{"compound": "Al2InGa2Sb5", "space_group": "C2", "method": "PBEsol", "density [g/cm³]": 5.080, "mean distance to the nearest neighbour [Å]": 2.670, "lattice constant a [Å]": 13.87, "lattice constant b [Å]": 6.216, "lattice constant c [Å]": 9.812, "β of the conventional cell [°]": 134.9}